DFT results

| Compound | Space group | Case | Theory | Remark | Result |
|---|---|---|---|---|---|
| LiNiH3 | Pm-3m | neutral B interstitial, 40-atom cell, from the pure elements | HSE06 | doubtful: it includes the strain energy of another functional's geometry | formation energy 2.8 eV |
| AuAgS$_{4}$ | P2/c, No. 13 | - | PBEsol | doubtful: it relaxed to a cell whose proportions differ from the given one's by over 8% | volume 20 Å^3/atom |
| LaFe$_{3}$B$_{4}$O$_{12}$ | R32, No. 155 | - | MVS | not the ground state | highest spin moment of any atom 4.216 Bohr magnetons |
| MoPt$_{2}$Si$_{3}$ | Pmc2$_{1}$, No. 26 | Cu substituting for Pt (Cu$_\text{Pt}$) (10-fold site), sublattice concentration 1/8 | SCAN+rVV10 | - | DOS within ~0.4 eV of E$_{F}$ 0.241 states/eV per atom |
| CoCNO$_{2}$H$_{5}$Cl$_{2}$ | C2/c, No. 15 | - | r²SCAN+rVV10 | - | lattice constant a 7.526 angstrom; unit cell dimension b 11.29 angstrom; c lattice constant 6.803 angstrom |
| TiW2NbO8 | Cmmm | (010) surface, 10.3 Å film | SevenNet-0 (machine-learned potential) | - | γ$_{surf}$ 0.9 J m-2 |
| Ga$_{3}$Se$_{2}$S | P3m1, No. 156 | P substituting for Se (P$_\text{Se}$) (site 4 of 4), sublattice concentration 1/12 | r²SCAN+D3(BJ) | - | lattice constant a 3.711 angstrom; c lattice constant 23.33 angstrom; doped-site bond distance d$_{avg}$, averaged over the 3 nearest neighbours 2.293 angstrom; relative variation of the volume per atom -1.335 % |
| TiMn$_{2}$Ga$_{3}$ | - | (100) surface slab, ~8 Å thick ({110} of the parent tetragonal lattice) | PBEsol | doubtful | DOS within ~0.2 eV of E$_{F}$ 0.694 states/eV per atom; DOS spin polarization near E$_{F}$ -9.48 %; highest spin moment of any atom 3.001 Bohr magnetons |
| Hf$_{6}$O | R$\bar{3}$, No. 148 | - | r2SCAN | - | lattice constant a 5.550 angstrom; c lattice constant 15.29 angstrom |
| Pt$_{5}$Ag$_{6}$ | Cm, No. 8 | Pd substituting for Pt (Pd$_\text{Pt}$) (next to 8 Ag and 4 Pt), sublattice concentration 1/15 | HSE12s | - | DOS within ~0.4 eV of E$_{F}$ 0.344 states/eV per atom |
| rock-salt ScS | Fm-3m | Cr substituting for Sc, 1 in 16 | r2SCAN | - | lattice constant a 5.220 angstrom; doped-site bond distance d$_{avg}$, averaged over the 6 nearest neighbours 2.600 angstrom; relative variation of the volume per atom 0.106 % |
| SrCrF$_{5}$ | C2/c, No. 15 | neutral F self-interstitial (F$_\text{i}$), 28-atom supercell, elemental reference states | r²SCAN+rVV10 | - | formation energy -0.9 eV |